First-principles data

Within DFT (PBEsol), SrLaCdIn (space group F-43m) is found to have an elastic tensor component C44 of 32.00 GPa, a direction-averaged Drude plasma frequency of 2.965 eV, a ⟨ρλ⟩ (orientational average) of 26.29 10⁻¹⁶ Ω m², a ν_VRH of 0.269, a polycrystalline longitudinal sound velocity of 3.405 km s⁻¹ and a S-wave velocity of the polycrystalline material of 1.915 km s⁻¹.

Ca3Ga2O6 (space group I4/mmm) (at 3 GPa) was studied in GW (G₀W₀@PBEsol), where its theoretical E_g equals 3.4 eV.

CsSrBiBr6 (space group P312) was studied in optPBE-vdW, where its E_f equals -1.8 eV/atom.

Cr3N (space group P6322) was studied in revTPSS (remark: doubtful: it includes the strain energy of another functional's geometry), where its E_f equals -0.2 eV/atom.

Within DFT (r2SCAN), Sr2PtAu (space group P4/mmm) is found to have a ρ_0λ within the basal plane of 15.51 10⁻¹⁶ Ω m² and a ρ_0 × λ (∥ c) of 17.31 10⁻¹⁶ Ω m².

In3Te4 (space group R-3m) (-0.5% biaxial strain in the (0001) plane) was studied in DFT-LDA, where its atomic volume equals 29 Å³ per atom.

Cu2ZnCdV2O8 (space group C2/m) (+4.5% biaxial strain in the (001) plane) was studied in PET-OMat-S (machine-learned potential), where its energy difference ΔE with respect to the unstrained lattice equals 23.50 meV per atom and its avg. in-plane stress (+ = tension) equals 6.446 GPa.

Within DFT (r2SCAN), PdSi2 (space group Fm-3m) is found to have a density of states within about 0.2 eV of the Fermi energy of 0.276 states/eV per atom and an avg. Fermi velocity v_F of 8.394 10⁵ m/s.

Within WC, Si5C3 (space group R3m) (+2% uniaxial strain along [0001]) is found to have a density of states within about 0.2 eV of the Fermi energy of 0.176 states/eV per atom.

rock-salt titanium nitride (space group Fm-3m) was studied in DFT-LDA, where its density of states within about 0.4 eV of the Fermi energy equals 0.393 states/eV per atom and its highest zone-center phonon frequency of the computed cell equals 579.7 cm⁻¹.

Within r2SCAN+D3(BJ), Na2PdH6 (space group Fm-3m) (+3% uniaxial strain along [001], other dimensions held) is found to have a frequency of the lowest Γ-point optical mode (negative values denote imaginary frequencies) of 142.9 cm⁻¹, an average high-frequency dielectric constant of 3.326, an isotropically averaged refractive index n(λ → ∞) of 1.824 and a birefringence Δn (n_e − n_o) of -0.002.

TiV2Au (space group F-43m) was studied in DFT (r2SCAN), where its density equals 9.668 g/cm³, its average nearest-neighbor distance ⟨d_NN⟩ equals 2.684 Å, its a equals 6.199 Å and its mean Au-site bond distance (CN = 8) equals 2.684 Å.